Computed values

With r²SCAN with a full core hole, we obtain for an O atom (neighbours Ga at 1.88 Å (which has 5 O), Zn at 1.93 Å (4 O), In at 2.13 Å (5 O); 1.88 Å from the defect) at an O vacancy (charge +2; the missing O was bonded to 2 In and 1 Zn; nearest metals Zn at 2.2 Å, In at 2.3 Å, In at 2.9 Å, Ga at 3.0 Å and In at 3.6 Å) in amorphous In-Ga-Zn-O (In:Ga:Zn = 10:1:1) (remark: such values missed their lab check; a learned potential made the glass) a shift of the onset of the O K-edge absorption (relative to the same atom without the defect) of 0.10 eV and a shift of the centroid of the O K-edge absorption (relative to the same atom without the defect) of 0.28 eV.
With r²SCAN on HSE06 geometries, we obtain for In on Si's site next to interstitial Cr in diamond cubic Si (Fd-3m) (charge 0, spin 5/2, about C3v symmetry, nucleus: Cr with 9 Si at 2.50 to 2.81 Å and 1 In at 2.64 Å, part of the defect and with the most spin) (remark: transition-metal guests' couplings missed their lab check; the orbital term is left out, and may be large; in a test radical the isotropic part was over 25% off the all-electron value) an isotropic ⁵³Cr hyperfine coupling a of 7.32 MHz and an axial ⁵³Cr hyperfine coupling b (A∥ = a + 2b) of -0.17 MHz.
With harmonic transition-state theory on optB88-vdW//rev-vdW-DF2, we obtain for the dissociation SiH$_2$I$_2$* → SiHI$_2$* + H* on the mixed Ni/Si-terminated NiSi(111) surface precovered with 1.9 dmap per nm² (1.54 nm² cell, dmap: 1-dimethylamino-2-propoxide) (remark: the same calculation in rev-vdW-DF2 missed its lab check on clean surfaces' barriers; the layer rearranges into a lower form than its reference; the layer has a lower arrangement that the search missed) a log10 of the backward rate constant in s⁻¹ (300 °C, per site at unit coverages) of 2.7.
Calculations on Se on the Zn site in cubic zinc selenide (spin-polarized, total moment 1 μB at charge state +1 and 0 μB at charge state 0) with DD-r²SCAN (remark: such barriers missed their lab check, and real ones can be far lower) yield a Marcus capture barrier (electron capture at charge +1) of 1.45 eV.
With r²SCAN with HSE06 band edges, we obtain for interstitial Au in Dy2O3 (Ia-3) (remark: a lower state may be missing; spin-orbit coupling matters here, and is left out; less sure for a partly filled d or f shell; the carriers may be the host's own; an unsure finite-size correction; the host's gap may be too narrow) a transition level above valence band (+3/+1) of 1.19 eV and a transition level below conduction band (+3/+1) of 4.26 eV.
Calculations on an F atom (in C2F3O2; bonded to C; one of 3 alike) of reacted CF3COOH (split into C2F3O2 (on Zr) and H (on O)) on bare monoclinic ZrO2(-111) (coverage 0.75 per nm²) with PBEsol ΔSCF on r²SCAN+rVV10 geometries (remark: its lab check passed, but had no case like this; other products may be lower) yield a core-level F 1s binding energy (from the vacuum level of the adsorbate-free surface, calibrated to one measured line) of 692.97 eV.
With HSE06-D3(BJ)//r²SCAN+rVV10, we obtain for a neutral Sb atom on N's site in H-covered AlN(0001) (H on three top atoms in four, 1.00 nm² cell) (remark: r2SCAN+rVV10 missed its lab check; includes a rearrangement of the surface; other bonds change too) a segregation energy from the sixth atomic layer to the second atomic layer (negative if favourable) of -5.76 eV.
Calculations on bare Nb(110) following sulfur adsorption, 3.3 × 10¹⁴ cm⁻² S added (surface unit cell of 0.92 nm²) with r²SCAN+rVV10 (remark: from a provisional projection) yield a mean S-Nb ICOHP (added S bonded to 4 Nb) of -2.75 eV and a mean S-Nb bond order ICOBI (added S bonded to 4 Nb) of 0.47.
With r²SCAN+rVV10, we obtain for the reaction O-H* + AlMe3 → O-AlMe2* + CH4 (first ligand exchange) on α-quartz SiO2(0001) with 9.7 geminal silanols per nm² (1.44 nm² cell) a length of the new Al-O bond in the product of 1.83 Å.
Calculations on Cd on Ti's site in TiAl3 (I4/mmm) with RPBE on r²SCAN geometries (remark: not checked against measurements) yield a solution energy (against bulk Cd and bulk Ti) of 2.71 eV.
With r²SCAN+rVV10//rev-vdW-DF2, we obtain for Si$_3$H$_8$* → SiH$_3$SiH$_2$* + SiH$_3$* on acac-precovered (2.6 nm⁻²) Co/Si-terminated CoSi(100) (1.56 nm² cell, acac: acetylacetonate) (remark: the same calculation in rev-vdW-DF2 missed its lab check on clean surfaces' barriers; the slab's lower magnetic state isn't used; the clean surface's cell may differ in width) an energy of the transition state less that on the clean surface, both relative to the gas of 2.68 eV.
Calculations on an ordered monolayer of the sulfonic acid C12H26O3S (R-SO3H → RSO3* + ½ H2, R = dodecyl) on pristine (111) facet of Al (molecular coverage 4.15 nm⁻², 2 per periodic cell) with optB88-vdW on rev-vdW-DF2 geometries (remark: not checked against measurements; noisy by about 0.05 eV) yield a work function of the uncoated surface of 4.21 eV.
With DFT-HSE06, we obtain for substitutional As on the Ga site near the interface of Al$_2$O$_3$ on cation-terminated In$_{0.5}$Ga$_{0.5}$As(001) (d = 0.6 Å from interface 1 on the In$_{0.5}$Ga$_{0.5}$As side, upper In$_{0.5}$Ga$_{0.5}$As (001) face with cation termination contacting Al$_2$O$_3$, 2×As + 2×O coordination) (remark: one site in one model; one charge is only metastable; not converged with the cell's size; this method missed its lab check) a transition level above valence band of amorphous Al2O3 (0/-2) of 3.99 eV and a transition level below conduction band of amorphous Al2O3 (0/-2) of 1.45 eV.
With r²SCAN+rVV10, we obtain for acetylacetone (enol) adsorbed on fluorinated anatase TiO2(001), with 4.7 terminal F per nm² (molecular adsorbate, areal density 0.78 nm⁻²) (remark: not checked against measurements; the real surface's reconstruction is left out) an adsorption energy (negative if bound) of -1.37 eV.
Calculations on Ti-site co-substituted α-PbO$_2$-type TiO$_2$ (1 Mg + 1 W, 16-f.u. cell) (most stable of the configurations tested, unstressed) with DFT-PBEsol (remark: the same calculation in r2SCAN+rVV10 missed its lab check; these methods wrongly put other TiO2 phases below rutile; the α-PbO2-type cell's phonons weren't tested) yield an energy relative to the rutile phase of -4.8 meV per formula unit.
Calculations on the Ag interstitial in cubic zinc telluride (ZnTe) (F$\bar{4}$3m) (atoms exchanged with reservoirs of the pure elements) with DFT-HSE06 (remark: a lower state may be missing; not checked against measurements) yield a formation energy with Fermi level in mid gap of 1.45 eV, a most stable charge with Fermi level in mid gap of 1 e and a formation energy with Fermi level at valence band top (charge +1) of 0.29 eV.